First-principles data

- hexagonal MgFBr (space group P6_3/mmc), +2.4% uniaxial strain along [1-100], other dimensions held: CHGNet 0.3.0 (machine-learned potential) strain energy 2.011 meV atom⁻¹, σ (uniaxial, tension positive) 1.086 GPa
- orthorhombic ZrTiSiGe (space group Pmm2), +3% uniaxial strain along [100], other dimensions held: PET-OMat-S (machine-learned potential) strain energy 9.750 meV atom⁻¹, σ (uniaxial, tension positive) 5.767 GPa
- monoclinic ordered CaBr1.5Cl0.5 (space group Pm), +1.2% uniaxial strain along [001]: PBEsol strain energy 0.202 meV atom⁻¹, σ (uniaxial, tension positive) 0.199 GPa
- LaYAl2O6 (space group Imm2), +1.5% biaxial strain in the (001) plane, other dimensions held: MACE-MPA-0 (machine-learned potential) strain energy 6.440 meV atom⁻¹, direction-averaged in-plane stress σip (positive for tension) 6.117 GPa
- HfPtS2Te2, isolated sheet, +0.75% uniaxial strain along a shortest lattice vector: PET-OMat-S (machine-learned potential) strain energy 0.373 meV atom⁻¹, uniaxial stress (tension positive) 0.429 N/m
- sinoite (Si2N2O), -2% uniaxial strain along [100]: PET-OMat-S (machine-learned potential) strain energy 4.270 meV atom⁻¹, σ (uniaxial, tension positive) -5.387 GPa
- In2GaAl3N6 (space group Cm), +2.4% uniaxial strain along [100], other dimensions held: PBEsol strain energy 6.162 meV atom⁻¹, σ (uniaxial, tension positive) 6.887 GPa
- rhombohedral Co2Ni2Cu (space group R3m), +0.75% biaxial strain in the (0001) plane: PET-OMat-S (machine-learned potential) strain energy 1.506 meV atom⁻¹, direction-averaged in-plane stress σip (positive for tension) 2.876 GPa
- monoclinic NaLiIr2O4 (space group P2/m), +2.4% biaxial strain in the (010) plane: PBE strain energy 7.883 meV atom⁻¹, direction-averaged in-plane stress σip (positive for tension) 4.838 GPa
- trigonal CdZnSeTe (space group P3m1), -4.5% uniaxial strain along [1-100]: PET-MAD-S 1.6 (machine-learned potential) strain energy 10.01 meV atom⁻¹, σ (uniaxial, tension positive) -2.378 GPa
- Ga2Al3PSb4 (space group R3m), +1% biaxial strain in the (0001) plane: PET-OMat-S (machine-learned potential) strain energy 1.890 meV atom⁻¹, direction-averaged in-plane stress σip (positive for tension) 1.075 GPa
- stannite Cu2MnSnS4 (space group I-42m), +1.5% uniaxial strain along [100], other dimensions held: MACE-MPA-0 (machine-learned potential) strain energy 1.128 meV atom⁻¹, σ (uniaxial, tension positive) 1.163 GPa
- monoclinic Cd2ZnSSe2 (space group Cm), -2% biaxial strain in the (100) plane: SevenNet-0 (machine-learned potential) strain energy 4.138 meV atom⁻¹, direction-averaged in-plane stress σip (positive for tension) -1.258 GPa
- tetragonal Ir5Sn7 (space group I4mm), -1.5% uniaxial strain along [001]: PBE strain energy 2.445 meV atom⁻¹, σ (uniaxial, tension positive) -2.494 GPa
- natrite (Na2CO3), +1.5% biaxial strain in the (001) plane, other dimensions held: PBE strain energy 1.756 meV atom⁻¹, direction-averaged in-plane stress σip (positive for tension) 1.890 GPa
- monoclinic Na3BS3 (space group C2/c), +3% shear strain between [001] and [010]: SevenNet-0 (machine-learned potential) strain energy 0.435 meV atom⁻¹, σ_shear 0.222 GPa
- Al3P2As (space group P3m1), +0.75% uniaxial strain along [0001]: GFN1-xTB (tight binding) strain energy 0.427 meV atom⁻¹, σ (uniaxial, tension positive) 0.859 GPa
- SnPbSi6 (space group R3m), -1% biaxial strain in the (0001) plane: PBE strain energy 2.426 meV atom⁻¹, direction-averaged in-plane stress σip (positive for tension) -1.574 GPa
- orthorhombic CaGa2S4 (space group Cccm), +1.5% uniaxial strain along [100]: PBEsol strain energy 1.735 meV atom⁻¹, σ (uniaxial, tension positive) 1.844 GPa
- orthorhombic MgPbZr2S6 (space group Pmm2), -0.5% biaxial strain in the (100) plane: PET-OMAD-S (machine-learned potential) strain energy 0.412 meV atom⁻¹, direction-averaged in-plane stress σip (positive for tension) -0.381 GPa
- Co2Ni2GeSi3 (space group Pm), +3% biaxial strain in the (001) plane: GFN1-xTB (tight binding) strain energy 13.42 meV atom⁻¹, direction-averaged in-plane stress σip (positive for tension) 4.667 GPa
- Sr2AlNbO6 (space group P4/mmm), +0.75% uniaxial strain along [100]: PET-OMAD-S (machine-learned potential) strain energy 0.623 meV atom⁻¹, σ (uniaxial, tension positive) 2.199 GPa
- Mo2IrCo (space group P3m1), +0.5% biaxial strain in the (0001) plane: PET-OMat-S (machine-learned potential) strain energy 1.002 meV atom⁻¹, direction-averaged in-plane stress σip (positive for tension) 2.229 GPa
- orthorhombic ordered WS1.5Te0.5 (space group Imm2), +1.6% biaxial strain in the (010) plane: MACE-MPA-0+D3(BJ) (machine-learned potential) strain energy 6.758 meV atom⁻¹, direction-averaged in-plane stress σip (positive for tension) 3.402 GPa